First-principles data

one-shot HSE06 on r2SCAN+rVV10 orbitals and geometries predicts that an unsupported 8-cation-layer ZrO2 (110) slab cleaved from the monoclinic P21/c phase (NH3 uptake: 3 per 39 Å² per face) (remark: not checked against measurements) has a γ_surf (mean of both faces, relative to the crystal and free NH3 at 0 K) of 0.34 J/m², an energy measured from the monoclinic (P21/c) bulk and a reservoir of free NH3 at 0 K of 102.6 meV per cation and an E_ads per NH3 on the clean slab (negative if exothermic) of -0.827 eV.